At the DFT-r2SCAN level, Rb3CmF8 in I4/mmm, No. 139 shows a Vzz(F) of 12.7 ×10²¹ V/m² and an electric field gradient asymmetry η at the fluorine nucleus of 0.10.

At the DFT-r2SCAN level, Y6Au2Se3S in C2/m shows a reflectance at 450 nm of 29 %, a reflectance at 550 nm of 39 %, a reflectance at 633 nm of 44 % and a reflectance at 650 nm of 46 %.

According to r²SCAN+rVV10, CH8BLiN2O in C2/c has a Vzz(B) of -0.31 ×10²¹ V/m², an electric field gradient asymmetry η at the boron nucleus of 0.81, a magnitude of the B quadrupole coupling constant of 0.300 MHz, a highest ν_NQR(B) of 0.165 MHz, a Vzz(C) of 2.91 ×10²¹ V/m² and an electric field gradient asymmetry η at the carbon nucleus of 0.01.

According to DFT-r2SCAN, manganese disilicide in P4/mmm, No. 123 has a maximum integrated spin magnetization within an atomic sphere of 0.78 μB.

At the r²SCAN+U level, CrNbO4 in Pbcn shows an a-axis electron effective mass of 1.9 mₑ, a c-axis electron effective mass of 3.4 mₑ and an effective mass of electrons along the crystallographic b axis of 9.8 mₑ.

According to DFT-r2SCAN, Y2Au3Ga in Pmm2 has an Au–Ga nearest-neighbor distance of 2.55 angstrom, a dNN(Au–Au) of 2.74 angstrom and an Y–Au nearest-neighbor distance of 3.07 angstrom.

At the GW (G₀W₀@r²SCAN) level, CrMoF6 in R-3, No. 148 shows a calculated bandgap energy of 4.47 eV.

According to DFT-r2SCAN, FePS in Pmn21 has a net spin moment of 0.00 Bohr magnetons per atom.